| crystal | case | theory | remark | result |
|---|---|---|---|---|
| clean (0001) surface of ruthenium | reaction Hf(NMe2)4 → C8H23HfN4* + H* (by C-H scission; Hf(NMe2)4 = tetrakis(dimethylamido)hafnium) at a full inhibitor layer of 1,3-diisopropylimidazol-2-ylidene (bound by IiPr → C9H15N2* + ½ H2; 1.9 per nm²), 1.57 nm² supercell, gas pressure 10 Pa | transition-state theory on rev-vdW-DF2//r²SCAN+rVV10 | not checked against measurements; with estimated vibrations | Arrhenius activation energy of the reaction from the adsorbed state (250 °C) 1.22 eV; log10 of the rate constant of the reaction from the adsorbed state in s⁻¹ (250 °C) -3.2; log10 of the reaction probability per collision (250 °C) -17.2 |
| wz-CoO(0001) with 5.7 bridging OH nm⁻², as a model of the native oxide on cobalt | reaction Mo(NtBu)2(NMe2)2 → Mo(NtBu)2(NMe2)* + NMe2* (Mo(NtBu)2(NMe2)2 = bis(tert-butylimido)bis(dimethylamido)molybdenum), 1.40 nm² supercell | r²SCAN+rVV10 | - | Mo-O distance at the transition state (a bond that the reaction forms) 2.19 Å; N-Co distance at the transition state (a bond that the reaction forms) 1.91 Å; Mo-N distance at the transition state (a bond that the reaction breaks) 3.10 Å; lower bound on the transition state's imaginary frequency 110 cm-1 |